DFT results

According to a model fitted to full electron-phonon transport (PBEsol, on bands fitted to HSE06's, with spin-orbit coupling), cubic RbAu (rubidium auride) [Fm-3m, no. 225] (carriers: holes) (remark: not converged) has a best power factor with holes, as a mean over directions, by a model fitted to full matrix elements of 9.3 μW/(cm K²).

At the a model fitted to full electron-phonon transport (PBEsol, on bands fitted to HSE06's, with spin-orbit coupling) level, litharge (plumbous oxide) shows a best power factor with holes, as a mean over directions, by a model fitted to full matrix elements of 5.7 μW/(cm K²) and a best power factor with electrons, as a mean over directions, by a model fitted to full matrix elements of 6.5 μW/(cm K²).

According to a model fitted to full electron-phonon transport (PBEsol, on bands fitted to HSE06's, with spin-orbit coupling), monoclinic AgAlSeS [Cc, no. 9] (remark: not converged) has a best power factor with holes, as a mean over directions, by a model fitted to full matrix elements of 8.0 μW/(cm K²).

According to a model fitted to full electron-phonon transport (PBEsol, on bands fitted to HSE06's, with spin-orbit coupling), tetragonal CuPN2 [I-42d, no. 122] (carriers: holes) (remark: not converged) has a best power factor with holes, as a mean over directions, by a model fitted to full matrix elements of 20 μW/(cm K²).

At the a model fitted to full electron-phonon transport (PBEsol, on bands fitted to HSE06's, with spin-orbit coupling) level, ZnSiN2 [I-42d] (carriers: holes) (remark: not converged) shows a best power factor with holes, as a mean over directions, by a model fitted to full matrix elements of 26 μW/(cm K²).

At the a model fitted to full electron-phonon transport (PBEsol, on bands fitted to HSE06's, with spin-orbit coupling) level, tetragonal Cu2AuTaTe4 [P-42m, no. 111] (carriers: holes) shows a best power factor with holes, as a mean over directions, by a model fitted to full matrix elements of 33 μW/(cm K²).

At the a model fitted to full electron-phonon transport (PBEsol, on bands fitted to HSE06's, with spin-orbit coupling) level, orthorhombic ZnBe3Se4 [Pmn21, no. 31] (carriers: holes) shows a best power factor with holes, as a mean over directions, by a model fitted to full matrix elements of 8.8 μW/(cm K²).

According to a model fitted to full electron-phonon transport (PBEsol, on bands fitted to HSE06's, with spin-orbit coupling), MgBe3Se4 [P-4m2] (carriers: holes) has a best power factor with holes, as a mean over directions, by a model fitted to full matrix elements of 6.7 μW/(cm K²).

At the a model fitted to full electron-phonon transport (PBEsol, on bands fitted to HSE06's, with spin-orbit coupling) level, BeTe [F-43m] (carriers: both) shows a best power factor with holes, as a mean over directions, by a model fitted to full matrix elements of 29 μW/(cm K²).

According to a model fitted to full electron-phonon transport (PBEsol, on bands fitted to HSE06's, with spin-orbit coupling), ZrAuGa [F-43m] (carriers: holes) has a best power factor with holes, as a mean over directions, by a model fitted to full matrix elements of 31 μW/(cm K²).

According to a model fitted to full electron-phonon transport (PBEsol, on bands fitted to HSE06's, with spin-orbit coupling), monoclinic Cd2Si2AsP3 [C2, no. 5] (carriers: holes) has a best power factor with holes, as a mean over directions, by a model fitted to full matrix elements of 13 μW/(cm K²).

At the a model fitted to full electron-phonon transport (PBEsol, on bands fitted to HSE06's) level, orthorhombic WMoS4 [Pmma, no. 51] (carriers: holes) shows a best power factor with holes, as a mean over directions, by a model fitted to full matrix elements of 0.7 μW/(cm K²).

According to a model fitted to full electron-phonon transport (PBEsol, on bands fitted to HSE06's, with spin-orbit coupling), trigonal Ga4Si2As2TeSe3 [P3m1, no. 156] (carriers: holes) has a best power factor with holes, as a mean over directions, by a model fitted to full matrix elements of 4.7 μW/(cm K²).

According to a model fitted to full electron-phonon transport (PBEsol, on bands fitted to HSE06's), tetragonal LiPN2 [I-42d, no. 122] (carriers: holes) (remark: not converged) has a best power factor with holes, as a mean over directions, by a model fitted to full matrix elements of 31 μW/(cm K²).

According to a model fitted to full electron-phonon transport (PBEsol, on bands fitted to HSE06's, with spin-orbit coupling), hexagonal WTeSe [P-6m2, no. 187] (carriers: holes) has a best power factor with holes, as a mean over directions, by a model fitted to full matrix elements of 42 μW/(cm K²).

According to a model fitted to full electron-phonon transport (PBEsol, on bands fitted to HSE06's), cubic tin(IV) oxide [Pa-3, no. 205] has a best power factor with holes, as a mean over directions, by a model fitted to full matrix elements of 9.9 μW/(cm K²).

At the a model fitted to full electron-phonon transport (PBEsol, on bands fitted to HSE06's) level, 2H-silver gallate (carriers: holes) shows a best power factor with holes, as a mean over directions, by a model fitted to full matrix elements of 24 μW/(cm K²).

According to a model fitted to full electron-phonon transport (PBEsol, on bands fitted to HSE06's, with spin-orbit coupling), MgBe3Te4 [Pmn21] (carriers: holes) has a best power factor with holes, as a mean over directions, by a model fitted to full matrix elements of 9.5 μW/(cm K²).

At the a model fitted to full electron-phonon transport (PBEsol, on bands fitted to HSE06's, with spin-orbit coupling) level, monoclinic Be5Te4S [Cc, no. 9] shows a best power factor with holes, as a mean over directions, by a model fitted to full matrix elements of 18 μW/(cm K²).

According to a model fitted to full electron-phonon transport (PBEsol, on bands fitted to HSE06's, with spin-orbit coupling), cubic Ba2AuBi [Fm-3m, no. 225] (carriers: holes) (remark: not converged) has a best power factor with holes, as a mean over directions, by a model fitted to full matrix elements of 32 μW/(cm K²).

According to a model fitted to full electron-phonon transport (PBEsol, on bands fitted to HSE06's, with spin-orbit coupling), zinc-blende carborundum (carriers: holes) has a best power factor with holes, as a mean over directions, by a model fitted to full matrix elements of 110 μW/(cm K²).

According to a model fitted to full electron-phonon transport (PBEsol, on bands fitted to HSE06's), hexagonal MoS2 (moly disulfide) [P63/mmc, no. 194] has a best power factor with holes, as a mean over directions, by a model fitted to full matrix elements of 25 μW/(cm K²).

At the a model fitted to full electron-phonon transport (PBEsol, on bands fitted to HSE06's, with spin-orbit coupling) level, Mg3CdTe4 [P-43m] shows a best power factor with holes, as a mean over directions, by a model fitted to full matrix elements of 7.5 μW/(cm K²).

According to a model fitted to full electron-phonon transport (PBEsol, on bands fitted to HSE06's, with spin-orbit coupling), tetragonal AgAl3Sb2Te2 [P-4m2, no. 115] (carriers: holes) has a best power factor with holes, as a mean over directions, by a model fitted to full matrix elements of 14 μW/(cm K²).

According to a model fitted to full electron-phonon transport (PBEsol, on bands fitted to HSE06's, with spin-orbit coupling), hexagonal GaAlTeSe [P63mc, no. 186] (carriers: holes) has a best power factor with holes, as a mean over directions, by a model fitted to full matrix elements of 13 μW/(cm K²).

According to a model fitted to full electron-phonon transport (PBEsol, on bands fitted to HSE06's, with spin-orbit coupling), hexagonal MoSeS (molybdenum sulfoselenide) [P63mc, no. 186] (carriers: holes) has a best power factor with holes, as a mean over directions, by a model fitted to full matrix elements of 29 μW/(cm K²).

At the a model fitted to full electron-phonon transport (PBEsol, on bands fitted to HSE06's, with spin-orbit coupling) level, zinc-blende beryllium selenide (carriers: holes) shows a best power factor with holes, as a mean over directions, by a model fitted to full matrix elements of 23 μW/(cm K²).

According to a model fitted to full electron-phonon transport (PBEsol, on bands fitted to HSE06's, with spin-orbit coupling), orthorhombic CdBe3Se4 [Pmn21, no. 31] (carriers: holes) has a best power factor with holes, as a mean over directions, by a model fitted to full matrix elements of 7.4 μW/(cm K²).